Computed values

B3N2P (#119) by PBE (remark: doubtful) → harmonic average of the effective mass of holes over crystal directions 0.288 m_e
ZnSiN2 (#156), at 4.5 GPa by SCAN → harmonic average of the effective mass of holes over crystal directions 0.751 m_e
BN (F-43m), -1% biaxial strain in the (111) plane by WC → harmonic average of the effective mass of holes over crystal directions 0.530 m_e
zinc-blende CdSe (F-43m), +0.5% biaxial strain in the (001) plane by RPBE → harmonic average of the effective mass of holes over crystal directions 0.166 m_e, elastic strain energy 0.117 meV/atom, average in-plane normal stress (+ tensile, − compressive) 0.201 GPa [measured: unstrained CdSe (P63mc): hole mass 0.6 m_e (density-of-states)]
BeZnS2 (#156), +2% uniaxial strain along [0001] by WC → harmonic average of the effective mass of holes over crystal directions 0.529 m_e, elastic strain energy 3.291 meV/atom, tension-positive uniaxial stress 3.338 GPa
Sr4TeSe3 (#221) by PBEsol → harmonic average of the effective mass of holes over crystal directions 0.365 m_e, Hill-averaged shear modulus GH 26.78 GPa, VRH Young's modulus 66.31 GPa, highest zone-center phonon frequency of the computed cell 168.7 cm^-1, mixing enthalpy with respect to Fm-3m SrSe and Fm-3m SrTe 32.02 meV/atom, Poisson's ratio (Voigt–Reuss–Hill average) 0.238
antifluorite Li2S (#225), +2.4% biaxial strain in the (111) plane by AM05 → harmonic average of the effective mass of holes over crystal directions 0.745 m_e, elastic strain energy 4.871 meV/atom, average in-plane normal stress (+ tensile, − compressive) 2.024 GPa
ScInN2 (#160), at 10 GPa by LDA (VWN) → harmonic average of the effective mass of holes over crystal directions 0.966 m_e